DFT (PBE) run on A15 PbV₃ finished: density of states within about 0.2 eV of the Fermi level = 1.363 states/eV per atom
DFT (PBE) run on hexagonal Hf₂P (P6̄2m, hexagonal), -1.5% biaxial strain in the (0001) plane finished: density of states within about 0.2 eV of the Fermi level = 0.571 states/eV per atom
DFT (PBEsol) run on trigonal AlCuPt (P3m1, trigonal), at 9 GPa finished: density of states within about 0.2 eV of the Fermi level = 0.456 states/eV per atom, mean Fermi velocity = 6.957 10⁵ m/s
DFT (PBE) run on monoclinic GePt₃Si₃Zr (Pm, monoclinic), -1% biaxial strain in the (001) plane finished: density of states within about 0.2 eV of the Fermi level = 0.462 states/eV per atom
DFT (PBEsol) run on TaWMoP3 (Cm) finished: density of states within about 0.2 eV of the Fermi level = 0.484 states/eV per atom
PBE+D3(BJ) run on TaMo3SeTe7, sheet finished: density of states within about 0.2 eV of the Fermi level = 0.323 states/eV per atom
DFT-LDA run on monoclinic CoGeRuSi (P2₁, monoclinic), on the lattice of CoNiGeSi finished: density of states within about 0.2 eV of the Fermi level = 0.795 states/eV per atom, largest spin moment on one atom = 0.000 μB
DFT (r2SCAN) run on TiGePTe2, sheet, +2% biaxial strain in its plane finished: density of states within about 0.2 eV of the Fermi level = 0.366 states/eV per atom
DFT (PBE) run on monoclinic NbW₇ (P2/m, monoclinic) finished: density of states within about 0.2 eV of the Fermi level = 0.417 states/eV per atom
rev-vdW-DF2 run on tetragonal CoIrO₆Sb₂ (P4mm, tetragonal) finished: density of states within about 0.2 eV of the Fermi level = 0.703 states/eV per atom, spin polarisation near the Fermi level = -40.11 %, largest spin moment on one atom = 2.064 μB
DFT (PBEsol) run on D023-Ga₃Zr (I4/mmm, tetragonal) finished: density of states within about 0.2 eV of the Fermi level = 0.233 states/eV per atom
LAK run on rhombohedral CCrNbSi (R3m, rhombohedral), +2% biaxial strain in the (0001) plane finished: density of states within about 0.2 eV of the Fermi level = 0.444 states/eV per atom, mean Fermi velocity = 4.365 10⁵ m/s, spin polarisation near the Fermi level = -15.48 %, largest spin moment on one atom = 2.125 μB
DFT (PBEsol) run on rhombohedral CoFeNi₂ (R3̄m, rhombohedral), -1.5% biaxial strain in the (0001) plane finished: density of states within about 0.2 eV of the Fermi level = 1.004 states/eV per atom, mean Fermi velocity = 3.217 10⁵ m/s, spin polarisation near the Fermi level = -61.18 %, largest spin moment on one atom = 2.345 μB, energy relative to the unstrained cell = 8.208 meV/atom, mean in-plane stress, positive in tension = -7.779 GPa
DFT (PBEsol) run on LiAlPb2O6 (Pmm2) (remark: doubtful) finished: density of states within about 0.2 eV of the Fermi level = 0.165 states/eV per atom
DFT (PBE) run on Nb2W5 (C2/m) finished: density of states within about 0.2 eV of the Fermi level = 0.423 states/eV per atom
DFT (PBE) run on rhombohedral BiCdGeP (R3m, rhombohedral) (remark: doubtful) finished: density of states within about 0.2 eV of the Fermi level = 0.295 states/eV per atom